Crystal	Case	Theory	Remark	Result
w-ZnO:Be with Be at 50% of cation sites	stress-free, one quasi-random Zn24Be24O48 cell, single domain	DFT (PBEsol)	the same calculation in r2SCAN+rVV10 missed its lab check	piezoelectric strain constant d31 -2.6 pm/V; piezoelectric strain constant d15 -4.7 pm/V
cation-codoped polar orthorhombic ZrO2 containing Sr (6.25% of cation sites) and Mo (6.25% of cation sites)	stress-free, one quasi-random Zr28Sr2Mo2O64 cell, single domain, axis 1 the long one and 3 along the polarization as counted from fluorite	r²SCAN+rVV10	not checked against measurements; uncertain, as one strain is very soft	piezoelectric strain constant d31 -9.1 pm/V; piezoelectric strain constant d32 -3.7 pm/V; piezoelectric strain constant d15 -4.8 pm/V; piezoelectric strain constant d24 12.1 pm/V
cation-codoped polar orthorhombic Hf0.5Zr0.5O2 containing Al (12.5% of cation sites) and Ta (12.5% of cation sites)	stress-free, one quasi-random Hf12Zr12Al4Ta4O64 cell, single domain, axis 1 the long one and 3 along the polarization as counted from fluorite	DFT (PBEsol)	not checked against measurements; uncertain, as one strain is very soft	piezoelectric strain constant d31 -32.6 pm/V; piezoelectric strain constant d32 -2.1 pm/V; piezoelectric strain constant d15 -15.4 pm/V; piezoelectric strain constant d24 -9.8 pm/V
polar orthorhombic (space group No. 29) Hf0.5Zr0.5O2 co-substituted with Y (6.25% of cation sites) and Ge (3.12% of cation sites) plus compensating O-site vacancies (1.56% of O sites)	stress-free, one quasi-random Zr15Hf14Y2GeO63 cell, single domain, axis 1 the long one and 3 along the polarization as counted from fluorite	DFT-LDA	not checked against measurements	piezoelectric strain constant d31 -0.7 pm/V; piezoelectric strain constant d32 -1.9 pm/V; piezoelectric strain constant d15 -0.2 pm/V; piezoelectric strain constant d24 9.7 pm/V